Relaxed structures from a DFT study of N on O's site next to S on O's site in HfO2 (P21/c)

They can include metastable forms and reference structures, such as a clean host or a free molecule. Learned potentials proposed many of the starting structures, and made any amorphous part.

A periodic cell (Hf48NO94S, charge +1), relaxed in HSE06:
144
Lattice="-4.2463 10.3485 -5.2284 4.2463 10.3485 5.2284 11.134 -5.1742 -5.2284" pbc="T T T"
Hf 7.616 7.766 -8.906
O 6.091 6.475 -7.944
O 6.61 3.847 -7.712
O 6.645 9.129 -7.714
N 8.588 6.826 -7.158
O 8.516 1.706 -7.05
O 3.36 6.903 -7.023
Hf 5.077 2.779 -6.75
Hf -0.024 7.99 -6.738
Hf 5.079 7.958 -6.728
Hf 7.304 0.214 -6.334
Hf 7.297 5.328 -6.321
Hf 2.203 5.381 -6.315
Hf 2.243 10.573 -6.337
Hf 7.332 10.584 -6.296
O 9.043 9.445 -6.053
O 9.021 -0.869 -6.036
O 9.03 4.227 -6.004
O 3.917 4.285 -6.017
O 3.94 9.496 -6.03
O -1.206 9.571 -5.906
O 10.91 6.527 -5.352
O 11.044 -3.793 -5.333
O 5.741 1.325 -5.341
O 10.884 1.359 -5.34
O 0.634 6.49 -5.335
O 5.748 6.49 -5.329
O 0.639 11.643 -5.323
O 5.767 11.687 -5.336
O 10.899 11.698 -5.343
O 6.227 3.833 -5.097
O 1.204 8.955 -5.142
O 6.245 9.011 -5.112
O 8.092 6.066 -4.471
O 8.052 0.911 -4.45
O 2.954 6.008 -4.42
O 2.949 11.208 -4.422
O 8.092 11.231 -4.444
Hf 9.729 -0.149 -4.152
Hf 9.796 4.963 -4.158
Hf 4.672 4.942 -4.126
Hf -0.201 10.046 -4.096
Hf 4.677 10.128 -4.132
Hf 9.799 10.125 -4.146
Hf 9.808 15.308 -4.109
Hf 6.885 2.396 -3.69
Hf 12.019 2.387 -3.71
Hf 1.814 7.489 -3.69
Hf 6.903 7.534 -3.709
Hf 12.021 7.546 -3.702
Hf 1.815 12.736 -3.701
Hf 6.891 12.721 -3.705
Hf 12.058 12.7 -3.704
O -1.475 8.441 -3.509
O -1.637 13.782 -3.505
O 8.604 -1.687 -3.407
O 3.49 3.431 -3.392
O 8.603 3.493 -3.392
O 3.514 8.61 -3.425
O 8.609 8.646 -3.408
O 3.514 13.817 -3.413
O 8.59 13.825 -3.42
S -2.392 10.854 -3.189
O 5.327 1.267 -2.718
O 10.447 1.274 -2.728
O 0.236 6.39 -2.711
O 5.334 6.423 -2.725
O 10.463 6.427 -2.73
O 0.294 11.592 -2.728
O 5.319 11.604 -2.727
O 10.45 11.575 -2.735
O 5.303 16.803 -2.72
O 5.793 -1.242 -2.503
O 0.681 3.896 -2.492
O 5.799 3.916 -2.49
O 10.942 3.922 -2.504
O 0.749 9.069 -2.491
O 5.813 9.091 -2.495
O 10.929 9.075 -2.507
O 0.684 14.28 -2.522
O 5.817 14.277 -2.504
O 7.654 1.718 -1.819
O 12.764 1.717 -1.814
O 2.538 6.882 -1.807
O 7.654 6.864 -1.83
O 12.788 6.878 -1.819
O 7.629 12.033 -1.832
O 2.541 12.083 -1.797
O 2.5 17.275 -1.779
O 2.484 1.708 -1.717
Hf -0.907 2.823 -1.538
Hf 4.225 2.788 -1.509
Hf 9.367 2.822 -1.527
Hf -0.895 7.95 -1.536
Hf 4.253 7.969 -1.529
Hf 9.355 7.97 -1.529
Hf 4.251 13.149 -1.521
Hf -0.842 13.187 -1.548
Hf 1.279 0.155 -1.171
Hf 1.336 5.395 -1.089
Hf 6.464 5.383 -1.088
Hf 11.601 5.391 -1.084
Hf 1.36 10.578 -1.071
Hf 6.455 10.551 -1.078
Hf 1.344 15.74 -1.084
O 3.059 4.319 -0.822
O 8.174 4.297 -0.781
O 13.347 4.321 -0.79
O 8.161 9.448 -0.772
O 3.07 9.478 -0.81
O 3.067 14.663 -0.815
O 4.897 6.494 -0.115
O 10.027 6.505 -0.112
O 4.894 11.673 -0.108
O 5.365 3.825 0.107
O 0.176 3.94 0.09
O 10.502 3.851 0.107
O 0.248 9.039 0.104
O 5.368 9.002 0.121
O 10.486 9.02 0.114
O 0.243 14.206 0.107
O 5.37 14.176 0.123
O 0.289 19.399 0.131
O 2.068 6.052 0.8
O 7.213 6.062 0.806
O 12.35 6.07 0.795
O 2.083 11.224 0.801
O 7.195 11.221 0.821
O 2.047 16.334 0.813
Hf 3.792 4.968 1.063
Hf 8.933 4.971 1.088
Hf 3.787 10.128 1.067
Hf 8.917 10.139 1.094
Hf 3.796 15.301 1.084
Hf 6.026 7.536 1.527
Hf 11.145 7.556 1.527
Hf 6.014 12.72 1.542
O 2.613 8.631 1.813
O 2.619 13.796 1.811
O 7.704 8.677 1.876
O 4.452 6.436 2.496
O 4.444 11.583 2.493
O 4.918 9.09 2.72
Hf 3.335 7.96 3.701

A periodic cell (Hf48NO94S, charge -1), relaxed in HSE06:
144
Lattice="-4.2463 10.3485 -5.2284 4.2463 10.3485 5.2284 11.134 -5.1742 -5.2284" pbc="T T T"
Hf 7.626 7.763 -8.833
O 6.115 6.489 -7.926
O 6.673 3.918 -7.739
O 6.609 9.177 -7.689
O 8.506 1.745 -7.018
O 3.358 6.909 -7.017
Hf 5.123 2.818 -6.769
O 8.35 7.152 -6.807
Hf -0.007 7.963 -6.758
Hf 5.073 7.978 -6.709
Hf 7.361 5.431 -6.36
Hf 7.314 0.225 -6.333
Hf 2.208 5.374 -6.312
Hf 2.206 10.601 -6.313
Hf 7.339 10.599 -6.282
O 9.094 4.353 -6.102
O 9.04 -0.85 -6.042
O 3.933 4.298 -6.027
O -1.157 9.48 -6.031
O 3.944 9.492 -6.006
O 9.101 9.579 -6.05
O 10.882 -3.797 -5.359
O 5.753 1.34 -5.356
O 10.888 1.349 -5.345
O 0.63 6.462 -5.337
O 5.75 6.505 -5.322
O 10.879 6.507 -5.32
N 0.66 11.656 -5.302
O 5.777 11.703 -5.333
O 10.907 11.655 -5.35
O 1.228 8.912 -5.156
O 6.255 3.854 -5.13
O 6.262 9.024 -5.097
O 8.044 0.888 -4.44
O 2.963 6.012 -4.422
O 8.053 5.991 -4.403
O 3.009 11.231 -4.403
O 8.084 11.232 -4.401
Hf 9.796 4.964 -4.153
Hf -0.186 10.09 -4.153
Hf 9.737 -0.152 -4.144
Hf 4.685 4.936 -4.132
Hf 4.679 10.13 -4.128
Hf 9.811 10.149 -4.146
Hf 9.838 15.333 -4.149
S -2.438 10.834 -3.871
Hf 6.882 2.397 -3.707
Hf 12.018 2.391 -3.708
Hf 1.807 7.49 -3.69
Hf 6.907 7.534 -3.711
Hf 12.016 7.542 -3.698
Hf 1.75 12.704 -3.717
Hf 6.905 12.741 -3.689
Hf 12.083 12.717 -3.718
O -1.446 8.383 -3.505
O 8.608 -1.697 -3.411
O 3.493 3.439 -3.407
O 8.632 3.446 -3.443
O 3.519 8.603 -3.413
O 8.634 8.618 -3.444
O -1.682 13.809 -3.398
O 3.503 13.809 -3.424
O 8.618 13.836 -3.424
O 5.333 1.266 -2.755
O 10.443 1.292 -2.735
O 0.244 6.379 -2.707
O 5.333 6.417 -2.718
O 10.444 6.428 -2.726
O 0.225 11.588 -2.652
O 5.347 11.604 -2.718
O 10.47 11.61 -2.739
O 5.323 16.772 -2.73
O 5.795 -1.245 -2.516
O 0.678 3.892 -2.481
O 5.815 3.908 -2.494
O 10.932 3.934 -2.506
O 0.77 9.076 -2.502
O 5.82 9.089 -2.487
O 10.931 9.096 -2.509
O 0.649 14.263 -2.506
O 5.812 14.267 -2.497
O 2.486 1.701 -1.755
O 7.655 1.725 -1.829
O 12.735 1.754 -1.799
O 2.545 6.863 -1.797
O 7.639 6.899 -1.81
O 12.749 6.903 -1.808
O 2.537 12.049 -1.808
O 7.65 12.071 -1.809
O 2.509 17.227 -1.803
Hf -0.887 7.967 -1.56
Hf -0.91 2.807 -1.527
Hf 4.251 2.753 -1.47
Hf 9.36 2.812 -1.536
Hf 4.25 7.976 -1.52
Hf 9.357 7.974 -1.534
Hf 4.231 13.138 -1.536
Hf -0.929 13.151 -1.501
Hf 1.33 0.163 -1.113
Hf 1.341 5.382 -1.073
Hf 6.452 5.387 -1.086
Hf 11.588 5.392 -1.076
Hf 1.342 10.571 -1.069
Hf 6.468 10.569 -1.083
Hf 1.327 15.714 -1.093
O 3.038 4.275 -0.769
O 8.184 4.316 -0.816
O 13.311 4.326 -0.81
O 3.065 9.473 -0.799
O 8.187 9.483 -0.809
O 3.054 14.636 -0.807
O 4.884 6.509 -0.103
O 10.016 6.519 -0.112
O 4.892 11.672 -0.11
O 0.189 3.908 0.129
O 5.376 3.889 0.126
O 10.493 3.856 0.114
O 0.243 9.025 0.105
O 5.377 9.014 0.119
O 10.496 9.024 0.105
O 0.229 14.169 0.107
O 5.368 14.171 0.124
O 0.19 19.288 0.061
O 2.064 6.05 0.817
O 7.206 6.053 0.797
O 12.335 6.055 0.81
O 2.073 11.219 0.81
O 7.195 11.207 0.821
O 2.038 16.309 0.821
Hf 3.787 4.952 1.094
Hf 8.914 4.956 1.085
Hf 3.799 10.133 1.083
Hf 8.925 10.132 1.09
Hf 3.796 15.288 1.087
Hf 6.022 7.538 1.528
Hf 11.145 7.554 1.529
Hf 6.026 12.716 1.551
O 2.614 8.635 1.809
O 7.738 8.623 1.81
O 2.615 13.783 1.804
O 4.441 6.429 2.5
O 4.437 11.587 2.499
O 4.932 9.081 2.72
Hf 3.342 7.961 3.7

A periodic cell (Hf48NO94S, charge +1), relaxed in DD-r2SCAN (22% exact exchange):
144
Lattice="-4.2408 10.328 -5.2028 4.2408 10.328 5.2028 11.0645 -5.164 -5.2028" pbc="T T T"
Hf 7.554 7.754 -8.87
O 6.033 6.461 -7.901
O 6.558 3.841 -7.678
O 6.594 9.116 -7.682
N 8.521 6.816 -7.122
O 8.442 1.721 -7.002
O 3.308 6.912 -6.97
Hf 5.033 2.772 -6.718
Hf 5.034 7.942 -6.694
Hf -0.044 7.973 -6.704
Hf 7.248 0.213 -6.304
Hf 7.238 5.315 -6.288
Hf 2.172 5.37 -6.285
Hf 2.213 10.551 -6.309
Hf 7.275 10.561 -6.267
O 8.972 -0.846 -6.024
O 8.975 4.23 -5.982
O 3.894 4.299 -6.006
O 8.991 9.44 -6.04
O 3.919 9.502 -6.02
O -1.209 9.566 -5.891
O 10.959 -3.786 -5.303
O 5.691 1.327 -5.311
O 10.808 1.359 -5.309
O 0.609 6.482 -5.304
O 5.698 6.481 -5.298
O 10.834 6.516 -5.324
O 0.617 11.626 -5.296
O 5.716 11.667 -5.306
O 10.823 11.677 -5.312
O 6.184 3.825 -5.076
O 1.189 8.94 -5.123
O 6.205 8.993 -5.093
O 7.985 0.891 -4.41
O 2.91 5.977 -4.379
O 8.028 6.041 -4.435
O 2.905 11.164 -4.381
O 8.025 11.191 -4.407
Hf 9.672 -0.144 -4.131
Hf 4.636 4.937 -4.104
Hf 9.737 4.957 -4.137
Hf -0.209 10.033 -4.079
Hf 4.643 10.114 -4.112
Hf 9.74 10.11 -4.127
Hf 9.748 15.283 -4.09
Hf 6.838 2.396 -3.672
Hf 11.948 2.387 -3.693
Hf 1.792 7.48 -3.674
Hf 6.856 7.525 -3.691
Hf 11.949 7.537 -3.686
Hf 1.795 12.717 -3.685
Hf 6.844 12.701 -3.688
Hf 11.987 12.681 -3.685
O -1.469 8.417 -3.505
O -1.628 13.74 -3.507
O 8.565 -1.701 -3.409
O 3.475 3.407 -3.393
O 8.562 3.471 -3.388
O 3.501 8.573 -3.429
O 8.569 8.614 -3.407
O 3.503 13.769 -3.416
O 8.55 13.78 -3.423
S -2.389 10.838 -3.18
O 5.286 1.265 -2.701
O 10.381 1.272 -2.71
O 0.219 6.379 -2.694
O 5.293 6.41 -2.706
O 10.396 6.415 -2.713
O 0.284 11.571 -2.711
O 5.277 11.581 -2.709
O 10.383 11.553 -2.718
O 5.263 16.77 -2.701
O 5.763 -1.235 -2.496
O 0.676 3.894 -2.486
O 5.767 3.913 -2.482
O 10.887 3.919 -2.498
O 0.743 9.056 -2.485
O 5.782 9.077 -2.488
O 10.874 9.062 -2.501
O 0.679 14.256 -2.516
O 5.787 14.254 -2.497
O 7.596 1.738 -1.79
O 12.683 1.734 -1.788
O 2.504 6.894 -1.781
O 7.597 6.872 -1.804
O 12.704 6.887 -1.794
O 7.571 12.031 -1.807
O 2.508 12.085 -1.769
O 2.467 17.263 -1.752
O 2.453 1.725 -1.693
Hf -0.907 2.816 -1.532
Hf 4.2 2.782 -1.501
Hf 9.317 2.816 -1.518
Hf -0.893 7.935 -1.529
Hf 4.228 7.952 -1.521
Hf 9.306 7.953 -1.522
Hf 4.228 13.123 -1.513
Hf -0.838 13.157 -1.544
Hf 1.268 0.157 -1.164
Hf 1.324 5.385 -1.085
Hf 6.427 5.371 -1.082
Hf 11.538 5.38 -1.081
Hf 6.418 10.53 -1.073
Hf 1.35 10.556 -1.067
Hf 1.333 15.708 -1.08
O 3.056 4.335 -0.838
O 8.145 4.311 -0.794
O 13.292 4.335 -0.806
O 3.068 9.484 -0.826
O 8.131 9.451 -0.785
O 3.064 14.659 -0.83
O 4.866 6.487 -0.11
O 9.97 6.497 -0.107
O 4.863 11.655 -0.103
O 5.345 3.819 0.102
O 10.456 3.843 0.102
O 0.181 3.931 0.082
O 0.253 9.02 0.097
O 5.348 8.984 0.116
O 10.44 9.002 0.107
O 5.349 14.149 0.117
O 0.247 14.177 0.099
O 0.293 19.361 0.126
O 2.045 6.022 0.813
O 7.164 6.032 0.821
O 12.275 6.04 0.808
O 2.06 11.183 0.815
O 7.147 11.182 0.835
O 2.025 16.286 0.826
Hf 3.777 4.964 1.059
Hf 8.893 4.967 1.084
Hf 3.772 10.114 1.063
Hf 8.877 10.124 1.089
Hf 3.781 15.277 1.079
Hf 5.997 7.527 1.519
Hf 11.092 7.546 1.519
Hf 5.986 12.701 1.533
O 2.619 8.596 1.786
O 2.625 13.75 1.782
O 7.684 8.643 1.85
O 4.43 6.423 2.489
O 4.422 11.563 2.486
O 4.907 9.077 2.702
Hf 3.331 7.944 3.683

A periodic cell (Hf48NO94S, charge -1), relaxed in DD-r2SCAN (22% exact exchange):
144
Lattice="-4.2408 10.328 -5.2028 4.2408 10.328 5.2028 11.0645 -5.164 -5.2028" pbc="T T T"
Hf 7.564 7.746 -8.795
O 6.058 6.472 -7.885
O 6.62 3.907 -7.706
O 6.559 9.16 -7.659
O 8.432 1.762 -6.969
O 3.308 6.914 -6.967
O 8.277 7.152 -6.755
Hf 5.08 2.807 -6.737
Hf -0.025 7.944 -6.724
Hf 5.031 7.96 -6.676
Hf 7.261 0.221 -6.305
Hf 2.179 5.36 -6.283
Hf 7.307 5.414 -6.332
Hf 2.178 10.577 -6.286
Hf 7.285 10.573 -6.253
O 9.044 4.358 -6.084
O 8.994 -0.828 -6.033
O 3.91 4.309 -6.017
O -1.161 9.475 -6.014
O 3.923 9.494 -5.995
O 9.053 9.579 -6.04
O 10.81 -3.787 -5.327
O 5.705 1.339 -5.328
O 10.813 1.347 -5.314
O 0.607 6.452 -5.306
O 5.701 6.493 -5.293
O 10.806 6.495 -5.29
N 0.639 11.636 -5.275
O 10.833 11.635 -5.319
O 5.727 11.68 -5.303
O 6.217 3.845 -5.112
O 1.212 8.895 -5.136
O 6.223 9.003 -5.079
O 7.979 0.865 -4.402
O 2.923 5.98 -4.384
O 7.988 5.959 -4.367
O 2.965 11.185 -4.361
O 8.017 11.187 -4.364
Hf 9.681 -0.15 -4.124
Hf 4.654 4.93 -4.114
Hf 9.737 4.956 -4.132
Hf -0.196 10.072 -4.133
Hf 4.647 10.112 -4.108
Hf 9.753 10.131 -4.127
Hf 9.776 15.304 -4.129
S -2.441 10.804 -3.834
Hf 6.839 2.395 -3.692
Hf 11.948 2.388 -3.691
Hf 1.787 7.479 -3.674
Hf 6.864 7.522 -3.697
Hf 11.946 7.53 -3.681
Hf 1.731 12.683 -3.698
Hf 6.859 12.717 -3.674
Hf 12.013 12.695 -3.701
O -1.436 8.351 -3.504
O 8.57 -1.713 -3.413
O 3.48 3.414 -3.41
O 8.594 3.419 -3.443
O 3.507 8.565 -3.416
O 8.597 8.58 -3.447
O -1.673 13.762 -3.396
O 3.49 13.762 -3.425
O 8.578 13.786 -3.427
O 5.296 1.262 -2.74
O 10.38 1.286 -2.717
O 0.23 6.364 -2.688
O 5.295 6.402 -2.701
O 10.38 6.413 -2.708
O 5.306 11.578 -2.7
O 10.406 11.584 -2.723
O 5.284 16.737 -2.712
O 0.214 11.564 -2.635
O 5.766 -1.241 -2.509
O 0.674 3.887 -2.475
O 5.786 3.902 -2.488
O 10.878 3.928 -2.5
O 0.766 9.06 -2.494
O 5.792 9.072 -2.482
O 10.877 9.079 -2.503
O 0.644 14.235 -2.499
O 5.783 14.24 -2.491
O 7.602 1.74 -1.805
O 12.654 1.771 -1.771
O 2.514 6.869 -1.772
O 7.584 6.904 -1.786
O 12.668 6.911 -1.782
O 2.506 12.048 -1.778
O 7.593 12.065 -1.785
O 2.479 17.211 -1.777
O 2.458 1.714 -1.735
Hf -0.883 7.948 -1.553
Hf 4.228 2.745 -1.466
Hf -0.908 2.798 -1.521
Hf 9.313 2.803 -1.528
Hf 4.228 7.956 -1.514
Hf 9.309 7.954 -1.527
Hf -0.93 13.12 -1.493
Hf 4.209 13.11 -1.527
Hf 1.32 0.161 -1.108
Hf 1.33 5.368 -1.069
Hf 6.417 5.373 -1.083
Hf 11.528 5.378 -1.074
Hf 1.333 10.548 -1.064
Hf 6.432 10.543 -1.08
Hf 1.316 15.679 -1.088
O 3.034 4.284 -0.782
O 8.156 4.326 -0.83
O 13.259 4.338 -0.827
O 3.064 9.474 -0.814
O 8.16 9.483 -0.824
O 3.052 14.629 -0.821
O 4.854 6.497 -0.099
O 9.961 6.507 -0.107
O 4.863 11.651 -0.105
O 10.449 3.846 0.107
O 0.195 3.897 0.122
O 5.357 3.88 0.121
O 0.249 9.003 0.098
O 5.359 8.993 0.112
O 10.452 9.004 0.098
O 0.233 14.138 0.1
O 5.348 14.142 0.116
O 0.195 19.25 0.055
O 2.042 6.017 0.831
O 7.162 6.022 0.809
O 12.263 6.023 0.822
O 2.051 11.174 0.825
O 7.15 11.165 0.831
O 2.016 16.257 0.836
Hf 3.773 4.944 1.089
Hf 8.876 4.95 1.079
Hf 3.786 10.115 1.077
Hf 8.887 10.115 1.083
Hf 3.782 15.262 1.082
Hf 5.996 7.526 1.519
Hf 11.094 7.542 1.52
Hf 6.001 12.693 1.541
O 2.622 8.595 1.781
O 7.72 8.588 1.785
O 2.623 13.734 1.775
O 4.422 6.414 2.492
O 4.417 11.562 2.492
O 4.922 9.066 2.701
Hf 3.339 7.942 3.681
